Calculated properties

compound; symmetry; theory; frequency of the lowest Γ-point optical mode (negative values denote imaginary frequencies) [cm⁻¹]
NiPt6In; #123; PET-OMat-S (machine-learned potential); 67.14
C6H13ClN2; #36; r2SCAN+D3(BJ); -33.61